{"compound": "La₂PdAs", "space_group": "Cmcm, orthorhombic", "method": "r2SCAN+rVV10", "number of 5d electrons per lanthanum atom in filled states": 2.0, "DOS-weighted average of E − E_F over occupied La 5d states [eV]": -2.29, "number of 4f electrons per lanthanum atom in filled states": 0.2, "DOS-weighted average of E − E_F over occupied La 4f states [eV]": -2.10, "number of 4d electrons per palladium atom in filled states": 9.3, "DOS-weighted average of E − E_F over occupied Pd 4d states [eV]": -3.22}
{"compound": "LaMnInS₃", "space_group": "P2₁/m, monoclinic", "method": "r2SCAN+rVV10", "number of 5d electrons per lanthanum atom in filled states": 1.8, "number of 4f electrons per lanthanum atom in filled states": 0.2, "La 4f-band center vs. VBM (occupied states) [eV]": -1.89, "number of 3d electrons per manganese atom in filled states": 5.3, "Mn 3d-band center vs. VBM (occupied states) [eV]": -2.82, "number of 5s electrons per indium atom in filled states": 1.7}
{"compound": "Y₂ZrIr₂", "space_group": "Immm, orthorhombic", "method": "r²SCAN", "number of 4d electrons per yttrium atom in filled states": 2.0, "DOS-weighted average of E − E_F over occupied Y 4d states [eV]": -2.26, "number of 4d electrons per zirconium atom in filled states": 3.1, "DOS-weighted average of E − E_F over occupied Zr 4d states [eV]": -2.28, "number of 5d electrons per iridium atom in filled states": 8.0, "DOS-weighted average of E − E_F over occupied Ir 5d states [eV]": -2.95}
{"compound": "In4GaSn2", "space_group": "R-3m", "method": "r²SCAN", "number of 5s electrons per indium atom in filled states": 1.2, "DOS-weighted average of E − E_F over occupied In 5s states [eV]": -4.96, "number of 5p electrons per indium atom in filled states": 1.7, "DOS-weighted average of E − E_F over occupied In 5p states [eV]": -3.62, "number of 4s electrons per gallium atom in filled states": 1.3, "DOS-weighted average of E − E_F over occupied Ga 4s states [eV]": -5.64}
{"compound": "SrGa2Sn2", "space_group": "I4/mmm", "method": "r²SCAN", "number of 4s electrons per gallium atom in filled states": 1.2, "DOS-weighted average of E − E_F over occupied Ga 4s states [eV]": -6.79, "number of 4p electrons per gallium atom in filled states": 2.3, "DOS-weighted average of E − E_F over occupied Ga 4p states [eV]": -3.63, "number of 5s electrons per tin atom in filled states": 1.5, "DOS-weighted average of E − E_F over occupied Sn 5s states [eV]": -7.10}
{"compound": "YRuB", "space_group": "P-6m2, hexagonal", "method": "r²SCAN", "number of 4d electrons per yttrium atom in filled states": 1.8, "DOS-weighted average of E − E_F over occupied Y 4d states [eV]": -2.71, "number of 4d electrons per ruthenium atom in filled states": 7.4, "DOS-weighted average of E − E_F over occupied Ru 4d states [eV]": -2.73, "number of 2p electrons per boron atom in filled states": 2.4, "DOS-weighted average of E − E_F over occupied B 2p states [eV]": -3.37}
{"compound": "NH₄AgCl₃", "space_group": "P-4m2, tetragonal", "method": "r²SCAN", "number of 3p electrons per chlorine atom in filled states": 5.6, "DOS-weighted average of E − E_F over occupied Cl 3p states [eV]": -2.32}
{"compound": "Zr₃RhAl₃Ge₂", "space_group": "P-62m, hexagonal", "method": "r²SCAN", "number of 4d electrons per zirconium atom in filled states": 3.1, "DOS-weighted average of E − E_F over occupied Zr 4d states [eV]": -2.53, "number of 4d electrons per rhodium atom in filled states": 8.4, "DOS-weighted average of E − E_F over occupied Rh 4d states [eV]": -3.47, "number of 3p electrons per aluminum atom in filled states": 2.2, "DOS-weighted average of E − E_F over occupied Al 3p states [eV]": -4.05}
{"compound": "Ba₂MnPdO₆", "space_group": "R-3m, rhombohedral", "method": "r2SCAN+U", "number of 2p electrons per oxygen atom in filled states": 5.1, "O 2p-band center vs. VBM (occupied states) [eV]": -2.54}
{"compound": "CsKAgI₃", "space_group": "P2₁/m, monoclinic", "method": "r2SCAN+rVV10", "number of 5p electrons per cesium atom in filled states": 6.0, "Cs 5p-band center vs. VBM (occupied states) [eV]": -7.33, "number of 3p electrons per potassium atom in filled states": 6.0, "K 3p-band center vs. VBM (occupied states) [eV]": -12.48, "number of 4d electrons per silver atom in filled states": 9.9, "Ag 4d-band center vs. VBM (occupied states) [eV]": -2.76}
{"compound": "CaZn₃Sb₃", "space_group": "P6₃/m, hexagonal", "method": "r2SCAN+rVV10", "number of 3d electrons per zinc atom in filled states": 10, "DOS-weighted average of E − E_F over occupied Zn 3d states [eV]": -7.36, "number of 5s electrons per antimony atom in filled states": 1.8, "DOS-weighted average of E − E_F over occupied Sb 5s states [eV]": -9.17, "number of 5p electrons per antimony atom in filled states": 4.4, "DOS-weighted average of E − E_F over occupied Sb 5p states [eV]": -2.31}
{"compound": "KZnAs", "space_group": "P6₃/mmc, hexagonal", "method": "r2SCAN+rVV10", "number of 3p electrons per potassium atom in filled states": 6.0, "K 3p-band center vs. VBM (occupied states) [eV]": -14.46, "number of 3d electrons per zinc atom in filled states": 10, "Zn 3d-band center vs. VBM (occupied states) [eV]": -7.15, "number of 4s electrons per arsenic atom in filled states": 1.8, "As 4s-band center vs. VBM (occupied states) [eV]": -10.50}
{"compound": "monoclinic lead chromate", "method": "r²SCAN", "number of 6s electrons per lead atom in filled states": 1.9, "Pb 6s-band center vs. VBM (occupied states) [eV]": -5.02, "number of 6p electrons per lead atom in filled states": 0.7, "Pb 6p-band center vs. VBM (occupied states) [eV]": -3.56, "number of 3d electrons per chromium atom in filled states": 3.9, "Cr 3d-band center vs. VBM (occupied states) [eV]": -3.96}
{"compound": "Ag6TeS2", "space_group": "C2/m", "method": "r2SCAN+rVV10", "number of 3p electrons per sulfur atom in filled states": 4.9, "DOS-weighted average of E − E_F over occupied S 3p states [eV]": -3.77}
{"compound": "AuBr3", "space_group": "P21/c", "method": "r2SCAN+rVV10", "number of 5d electrons per gold atom in filled states": 9.2, "Au 5d-band center vs. VBM (occupied states) [eV]": -3.85, "number of 4p electrons per bromine atom in filled states": 5.2, "Br 4p-band center vs. VBM (occupied states) [eV]": -1.90}
{"compound": "PbV(PO₄)₂", "space_group": "C2/m, monoclinic", "method": "r2SCAN+U", "number of 6s electrons per lead atom in filled states": 1.9, "Pb 6s-band center vs. VBM (occupied states) [eV]": -5.41, "number of 6p electrons per lead atom in filled states": 0.7, "Pb 6p-band center vs. VBM (occupied states) [eV]": -3.93, "number of 3d electrons per vanadium atom in filled states": 2.9, "V 3d-band center vs. VBM (occupied states) [eV]": -3.50}